zinc-blende GaP (F-43m), S on P's site, charge +1, no free-carrier scattering, 1e20 defects/cm³
functional: PBEsol (partly with r2SCAN force constants) + T-matrix and Boltzmann transport
remark: the same calculation in r2SCAN missed its lab check on dopants that give free carriers
lattice thermal conductivity κL at 300 K in the mass-only approximation for defect scattering: 96.9 W m-1 K-1

4H-SiC (P63mc), Hf on C's site, 4H polytype, hexagonal (h) C site, charge +2, Hf relaxed off the site, like an interstitial beside a vacancy, no free-carrier scattering, averaged over directions
functional: PBEsol (partly with r2SCAN force constants) + T-matrix and Boltzmann transport
remark: the same calculation in r2SCAN missed its lab check on dopants that give free carriers; the defect's scattering is probably a little low; rough, as it's largely extrapolated to long waves; from a small supercell, whose images affect the defect strongly
lattice thermal conductivity at 300 K for a defect concentration of 1 × 10²¹ cm⁻³: 27.2 W m-1 K-1